{"compound": "NSe2O", "space_group": "P-1", "system": "at 0.5 GPa", "method": "HSE06+D3(BJ)", "minimum optical phonon frequency ω_min at the Γ point (imaginary modes negative) [cm⁻¹]": 39.86}
{"compound": "CaBiO2Cl", "space_group": "P21/m", "method": "GGA-PBEsol", "minimum optical phonon frequency ω_min at the Γ point (imaginary modes negative) [cm⁻¹]": 66.89, "relative permittivity ε_r (electronic contribution, averaged over directions)": 4.163, "n_∞ (orientational average)": 2.040}
{"compound": "ordered Hg0.4Zn0.6S0.6Se0.4", "space_group": "R3m, rhombohedral", "method": "r²SCAN", "minimum optical phonon frequency ω_min at the Γ point (imaginary modes negative) [cm⁻¹]": 18.15}
{"compound": "GaCuPdBa", "space_group": "R3m, rhombohedral", "method": "r²SCAN", "minimum optical phonon frequency ω_min at the Γ point (imaginary modes negative) [cm⁻¹]": 46.74}
{"compound": "Al2BP3", "space_group": "P3m1, trigonal", "system": "at 6 GPa", "method": "GGA-PBEsol", "minimum optical phonon frequency ω_min at the Γ point (imaginary modes negative) [cm⁻¹]": 75.19, "directionally averaged lattice thermal conductivity κ_L at room temperature [W/(m K)]": 35.25, "in-plane (⊥ c) lattice thermal conductivity at room temperature [W/(m K)]": 38.88, "lattice contribution to the c-axis thermal conductivity at room temperature [W/(m K)]": 27.98, "average lattice thermal conductivity of the isotopically pure crystal at room temperature [W/(m K)]": 35.48}
{"compound": "hexagonal BaBr2", "space_group": "P-62m", "system": "+1.5% uniaxial strain along [1-100]", "method": "r²SCAN", "minimum optical phonon frequency ω_min at the Γ point (imaginary modes negative) [cm⁻¹]": 37.80, "relative permittivity ε_r (electronic contribution, averaged over directions)": 3.445, "n_∞ (orientational average)": 1.856, "experiment": "unstrained BaBr2 (Pnma): refractive index 1.75 (single value)"}
{"compound": "Au3Cu2", "space_group": "Immm", "method": "GGA-PBEsol", "minimum optical phonon frequency ω_min at the Γ point (imaginary modes negative) [cm⁻¹]": 67.20}
{"compound": "In3Ga4P6As", "space_group": "R3m", "system": "-3% biaxial strain in the (0001) plane", "method": "HSE", "minimum optical phonon frequency ω_min at the Γ point (imaginary modes negative) [cm⁻¹]": 35.53}